Compound & System & Theory & Remark & Result \\
\hline
half-monolayer (2×1) phase of O in triply coordinated sites on Mo(110) & Mg atom (bonded to 6 C, and to 2 O of the surface) of intact adsorbed MgCp2, 0.89 nm⁻² coverage & RPBE ΔSCF on r²SCAN+rVV10 geometries & its lab check passed, but had no case like this; partly dissociated, with a bond stretched by over 18%; its calibration, in a metal, may not carry over & Mg 2p3/2 core-level binding energy relative to E_F (calibrated against one experimental peak) 50.68 eV \\
fluorinated MgO(111), with 13.1 bridging F per nm² & surface Mg atom (bonded to 3 F and 3 O; 1.0 Å below the surface's top heavy atom; one of 12 alike) & HSE06 ΔSCF on r²SCAN+rVV10 geometries & its lab check passed, but had no case like this; its calibration, in a metal, may not carry over & Mg 2p3/2 core ionization energy (vacuum-level reference, calibrated using one measured peak) 56.84 eV \\